Computed values

We ran r2SCAN on tetragonal Ti5RhIr4 in P4/mmm, tetragonal and found that its bare Drude plasma energy is 5.55 eV, its unscreened plasma energy (minimum over polarisation directions) is 4.99 eV, its energy of the lowest plasmon mode is 12.74 eV, its solar-weighted absorptance of an optically thick sample is 43 %, its luminous transmittance of a 10 nm thick film is 15 % and its hyperbolic bandwidth is 0.00 eV.
We ran r2SCAN+rVV10 on monoclinic KTlS in P21/m, monoclinic and found that its convex hull distance ΔE_hull is 0.0 meV per atom, its cohesion energy is 3.00 eV per atom, its volumetric mass density is 4.97 g cm⁻³ and its DFT+SOC formation energy is -0.850 eV per atom.
We ran r2SCAN on La4Rh2In5 in P2/m and found that its number of electrons in occupied 5s states per In atom is 1.2, its DOS-weighted average of E − EF over occupied In 5s states is -5.29 eV, its number of electrons in occupied 5p states per In atom is 1.9 and its DOS-weighted average of E − EF over occupied In 5p states is -1.96 eV.
We ran r2SCAN on monoclinic Tl2CrPuS4 in P2/m, monoclinic and found that its net magnetic moment μ is 1.0 μB per atom.